DFT results

the Bethe-Salpeter equation for an X-ray absorption spectrum (on r²SCAN's bands) run on tetragonal Ag3NOF8 (#85) finished: X-ray absorption cross section at the first maximum of the oxygen K edge from the Bethe–Salpeter equation = 9.40 Mb
the Bethe-Salpeter equation for an X-ray absorption spectrum (on r²SCAN's bands) run on orthorhombic Hf2(O2)F6 (#65) finished: X-ray absorption cross section at the first maximum of the oxygen K edge from the Bethe–Salpeter equation = 6.09 Mb
the Bethe-Salpeter equation for an X-ray absorption spectrum (on r²SCAN's bands) run on V2OF9 (P-1), element: O finished: X-ray absorption cross section at the first maximum of the oxygen K edge from the Bethe–Salpeter equation = 1.87 Mb
the Bethe-Salpeter equation for an X-ray absorption spectrum (on r²SCAN's bands) run on monoclinic Ba2Hf2(O2)F10 (#12) finished: X-ray absorption cross section at the first maximum of the oxygen K edge from the Bethe–Salpeter equation = 5.77 Mb
the Bethe-Salpeter equation for an X-ray absorption spectrum (on r²SCAN's bands) run on monoclinic CaAg2(O2)Br2 (#12) finished: X-ray absorption cross section at the first maximum of the oxygen K edge from the Bethe–Salpeter equation = 4.72 Mb
the Bethe-Salpeter equation for an X-ray absorption spectrum (on r²SCAN's bands) run on triclinic nitrosyl hexafluorophosphate (#1) finished: X-ray absorption cross section at the first maximum of the oxygen K edge from the Bethe–Salpeter equation = 9.93 Mb
the Bethe-Salpeter equation for an X-ray absorption spectrum (on r²SCAN's bands) run on Cs(OF2)(PF6) (P-1) finished: X-ray absorption cross section at the first maximum of the oxygen K edge from the Bethe–Salpeter equation = 10.93 Mb
the Bethe-Salpeter equation for an X-ray absorption spectrum (on r²SCAN's bands) run on orthorhombic NaW(O2)F5 (#42) finished: X-ray absorption cross section at the first maximum of the oxygen K edge from the Bethe–Salpeter equation = 5.91 Mb
the Bethe-Salpeter equation for an X-ray absorption spectrum (on r²SCAN's bands) run on monoclinic K2WOF6 (#8) finished: X-ray absorption cross section at the first maximum of the oxygen K edge from the Bethe–Salpeter equation = 5.13 Mb
the Bethe-Salpeter equation for an X-ray absorption spectrum (on r²SCAN's bands) run on tetragonal CuNOF4 (#108) finished: X-ray absorption cross section at the first maximum of the oxygen K edge from the Bethe–Salpeter equation = 9.93 Mb
the Bethe-Salpeter equation for an X-ray absorption spectrum (on r²SCAN's bands) run on orthorhombic (OF2)(PF5) (#31) finished: X-ray absorption cross section at the first maximum of the oxygen K edge from the Bethe–Salpeter equation = 10.14 Mb
the Bethe-Salpeter equation for an X-ray absorption spectrum (on r²SCAN's bands) run on triclinic (NO)(PF5)(PF6) (#1) finished: X-ray absorption cross section at the first maximum of the oxygen K edge from the Bethe–Salpeter equation = 8.90 Mb
the Bethe-Salpeter equation for an X-ray absorption spectrum (on r²SCAN's bands) run on Ca2Cu2OI5 (C2/m), element: O finished: X-ray absorption cross section at the first maximum of the oxygen K edge from the Bethe–Salpeter equation = 5.07 Mb
the Bethe-Salpeter equation for an X-ray absorption spectrum (on r²SCAN's bands) run on hexagonal disodium peroxide (#194) finished: X-ray absorption cross section at the first maximum of the oxygen K edge from the Bethe–Salpeter equation = 5.44 Mb
the Bethe-Salpeter equation for an X-ray absorption spectrum (on r²SCAN's bands) run on orthorhombic oxygen difluoride (#41) finished: X-ray absorption cross section at the first maximum of the oxygen K edge from the Bethe–Salpeter equation = 10.47 Mb
the Bethe-Salpeter equation for an X-ray absorption spectrum (on r²SCAN's bands) run on Cu3Mg2SbO6 (R-3c) finished: X-ray absorption cross section at the first maximum of the oxygen K edge from the Bethe–Salpeter equation = 1.50 Mb
the Bethe-Salpeter equation for an X-ray absorption spectrum (on r²SCAN's bands) run on hexagonal TaOCl3 (#176) finished: X-ray absorption cross section at the first maximum of the oxygen K edge from the Bethe–Salpeter equation = 3.75 Mb
the Bethe-Salpeter equation for an X-ray absorption spectrum (on r²SCAN's bands) run on RuO2F2 (Cmce) finished: X-ray absorption cross section at the first maximum of the oxygen K edge from the Bethe–Salpeter equation = 6.27 Mb
the Bethe-Salpeter equation for an X-ray absorption spectrum (on r²SCAN's bands) run on (NO)(BF4) (P212121), element: O finished: X-ray absorption cross section at the first maximum of the oxygen K edge from the Bethe–Salpeter equation = 9.20 Mb
the Bethe-Salpeter equation for an X-ray absorption spectrum (on r²SCAN's bands) run on orthorhombic Cs4Na2Y2(O2)F10 (#69) finished: X-ray absorption cross section at the first maximum of the oxygen K edge from the Bethe–Salpeter equation = 5.74 Mb
the Bethe-Salpeter equation for an X-ray absorption spectrum (on r²SCAN's bands) run on monoclinic (NO)F·4HF (#9) finished: X-ray absorption cross section at the first maximum of the oxygen K edge from the Bethe–Salpeter equation = 10.03 Mb
the Bethe-Salpeter equation for an X-ray absorption spectrum (on r²SCAN's bands) run on triclinic Hf7SiO16 (#1) (remark: at one of O's 32 sites) finished: X-ray absorption cross section at the first maximum of the oxygen K edge from the Bethe–Salpeter equation = 1.73 Mb
the Bethe-Salpeter equation for an X-ray absorption spectrum (on r²SCAN's bands) run on hexagonal CsNaY3(O2)F9 (#187) finished: X-ray absorption cross section at the first maximum of the oxygen K edge from the Bethe–Salpeter equation = 6.06 Mb
the Bethe-Salpeter equation for an X-ray absorption spectrum (on r²SCAN's bands) run on monoclinic IrV3O9 (#15) (remark: at one of O's 5 sites) finished: X-ray absorption cross section at the first maximum of the oxygen K edge from the Bethe–Salpeter equation = 2.14 Mb